DFT results

BaCdSiTe$_{4}$ (I$\bar{4}$) by DD-RSH-CAM with spin-orbit coupling → theoretical DD-RSH-CAM minimum direct gap minus fundamental gap 0.00 eV
CaPtH₆ (F4̄3m) by DD-RSH-CAM with spin-orbit coupling → theoretical DD-RSH-CAM minimum direct gap minus fundamental gap 0.69 eV
NaI (P6$_{3}$/mmc) by DD-RSH-CAM with spin-orbit coupling → theoretical DD-RSH-CAM minimum direct gap minus fundamental gap 0.00 eV
CdZnSi$_{2}$As$_{4}$ (I$\bar{4}$) by DD-RSH-CAM with spin-orbit coupling → theoretical DD-RSH-CAM minimum direct gap minus fundamental gap 0.00 eV